Within WC, ordered Hf0.5Zr0.5O2 (P-4m2, no. 115) is found to have a calculated minimum direct band gap of 4.260 eV.

Within HSE06@PBE, ordered Ga0.5Al0.5As (P3m1, no. 156) is found to have a calculated bandgap energy of 1.57 eV.

ordered Sc0.25Ga0.5Al0.25N (P3m1, no. 156) was studied in PET-OMAD-S (machine-learned potential), where its lowest q = 0 optical phonon frequency ν_opt (minus sign if imaginary) equals 90.17 cm^-1.

NbMoGe2Si2 (Pm) (-1.5% biaxial strain in the (001) plane) was studied in r2SCAN, where its cell length a equals 6.206 Å, its lattice constant b equals 3.340 Å, its cell length c equals 8.777 Å, its density equals 7.125 g/cm3, its mean NN distance equals 2.539 Å and its minimum first-shell distance around Mo equals 2.555 Å.

Within LDA, WC-type VC is found to have a net magnetic moment μ of 0.00 μB/atom.

Within PBE, WSiC2 (Cm, no. 8) ((001) biaxial strain, ε = -2.4%) is found to have an electronic density of states near the Fermi level (within about 0.4 eV) of 0.332 states/eV per atom.

GeBi2Se2Te2 (Imm2, no. 44) was studied in SevenNet-l3i5 (machine-learned potential), where its formation energy equals -0.17 eV atom⁻¹.

Within revPBE+D3(BJ), CaSrCs5P3 (I-4m2, no. 119) (remark: doubtful: the gap is so narrow that the bands may be inverted) is found to have a CBM effective mass of 0.42 m₀.

Within PBE, WIrLi2O6 (R-3, no. 148) is found to have a net magnetic moment μ of 0.10 μB/atom.

Within PBE, Sn4Ni3Co (R3, no. 146) is found to have a formation energy of -0.01 eV atom⁻¹.

ordered Hf0.5Zr0.5NbN2 (Pmm2, no. 25) was studied in PBEsol, where its cell length a equals 3.034 Å, its lattice constant b equals 5.504 Å, its cell length c equals 5.257 Å, its density equals 9.677 g/cm3 and its mean NN distance equals 2.209 Å.

Within SCAN, HfTaCN (P3m1, no. 156) (remark: doubtful: it includes the strain energy of another functional's geometry) is found to have a formation energy of -0.84 eV atom⁻¹.

Within PBEsol, ordered Ge1.5Si1.5N4 (P-6, no. 174) ((0001) biaxial strain, ε = +1.6%) (remark: doubtful) is found to have a harmonic average of the effective mass of holes over crystal directions of 2.402 m₀.

V2Ca2O5 (Pbam, no. 55) (under uniaxial strain of -1.2% in the [100] direction) was studied in PBE (remark: not the ground state), where its net magnetic moment μ equals 0.39 μB/atom.

A two-dimensional (2D) nanosheet of PtZrS2Se2 (uniaxially strained in-plane by +0.75%, normal to a shortest lattice vector) was studied in revPBE, where its harmonic average of the effective mass of holes over crystal directions equals 0.363 m₀.

InAlSb2 (P3m1) was studied in PET-OMAD-S+D3(BJ) (machine-learned potential), where its cell volume per atom equals 30.6 Å³/atom.

Within r2SCAN+D3(BJ), ordered InSe0.25S0.75 (P-3m1, no. 164) is found to have a harmonic average of the effective mass of holes over crystal directions of 0.321 m₀.

Within PBEsol, ScCaSrGeO6 (F-43m, no. 216) is found to have a density of 4.750 g/cm3, a mean NN distance of 2.066 Å, a cell length a of 7.815 Å and an avg. NN distance at the Ge site (6 neighbors) of 1.871 Å.

InScYN3 (P3m1, no. 156) was studied in MACE-MPA-0 (machine-learned potential), where its GH equals 95.35 GPa, its E_VRH equals 239.2 GPa, its second-order elastic constant C11 equals 326.1 GPa, its second-order elastic constant C12 equals 106.3 GPa, its second-order elastic constant C13 equals 80.55 GPa and its second-order elastic constant C33 equals 281.2 GPa.

Within SCAN, NbSiC2 (P63mc, no. 186) is found to have an electronic density of states near the Fermi level (within about 0.2 eV) of 0.381 states/eV per atom.

ordered Sn0.5Si1.5GeC (Pm, no. 6) ((010) in-plane biaxial strain of +1.6%, no out-of-plane cell relaxation) was studied in SevenNet-0 (machine-learned potential), where its strain energy Es equals 6.112 meV/atom and its average of the two in-plane principal stresses (tension taken as positive) equals 3.553 GPa.

Within PET-OMat-S (machine-learned potential), In2ZnLu2Li (P-6m2, no. 187) is found to have a GH of 29.16 GPa, an E_VRH of 74.19 GPa, a second-order elastic constant C11 of 101.6 GPa, a second-order elastic constant C12 of 30.84 GPa, a second-order elastic constant C13 of 37.79 GPa and a second-order elastic constant C33 of 75.39 GPa.

Within optB88-vdW, ordered PbS0.125Se0.375Te0.5 (C2/m, no. 12) is found to have a calculated minimum direct band gap of 0.764 eV.

Within PBE, ordered TiSi0.75Ge0.25 (P2/m, no. 10) is found to have an electronic density of states near the Fermi level (within about 0.2 eV) of 0.533 states/eV per atom, a GH of 56.10 GPa, an E_VRH of 146.5 GPa, a Poisson's ratio νH in the Hill approximation of 0.306, a longitudinal sound speed in the polycrystalline material of 6.466 km/s and a vt (polycrystal) of 3.420 km/s.

NbZrN2 (I41/amd, no. 141) ((001) biaxial strain, ε = +3%) was studied in PBE (remark: doubtful: it includes the strain energy of another functional's geometry), where its strain energy Es equals -1.647 meV/atom.

Within PBE+D3(BJ), inverse spinel Ga2MgO4 (Imma, no. 74) is found to have a calculated minimum direct band gap of 2.773 eV.

Within PET-OMat-S (machine-learned potential), PbCsCl3 (Pm-3m, no. 221) (same cell size and shape as CsPbBr3) is found to have a longitudinal sound speed in the polycrystalline material of 2.402 km/s, a vt (polycrystal) of 1.451 km/s and a Debye temperature (elastic) of 136.0 K. In experiments on unstrained PbCsCl3 (cubic perovskite, Pm-3m), the longitudinal speed of sound is 2.594 km/s (single crystal, 323 K, isotropic Hill average from single-crystal elastic constants, ultrasonic pulse), the transverse speed of sound is 1.166 km/s (323 K, isotropic Hill average from single-crystal constants, pulse ultrasonic elastic constants) and the Debye temperature is 119 K (single crystal, 323 K, from elastic constants, isotropic Hill average from single-crystal elastic constants, ultrasonic pulse).

Ta2O5 (Cmmm, no. 65) (under uniaxial strain of +2% in the [010] direction) was studied in PBE, where its lowest q = 0 optical phonon frequency ν_opt (minus sign if imaginary) equals 16.32 cm^-1.

MgZnO2 (Pmn21) (-2% uniaxial strain along [010]) was studied in HSE06@PBE, where its calculated bandgap energy equals 3.57 eV. Experimentally, Mg0.5Zn0.5O (alloy) has a band gap of 4.5 eV (film).

Within PBE, ordered Sc0.25In0.5Al0.25N (P-42m, no. 111) (same cell size and shape as ScGa2AlN4) is found to have a mean NN distance of 1.916 Å and an avg. NN distance at the In site (4 neighbors) of 2.073 Å.

AlCuNi (F-43m, no. 216) (same cell size and shape as PtCuAl) was studied in PBE, where its electronic density of states near the Fermi level (within about 0.2 eV) equals 0.537 states/eV per atom, its ⟨vF⟩ equals 6.542 10⁵ m/s and its maximum site-projected spin moment equals 0.000 μB.

A two-dimensional (2D) nanosheet of ordered GaSe0.75S0.25 (ε_biax = +0.5% in plane) was studied in PET-OMat-S (machine-learned potential), where its strain energy Es equals 0.427 meV/atom and its mean in-plane stress (σxx + σyy)/2 (negative in compression) equals 0.439 N/m.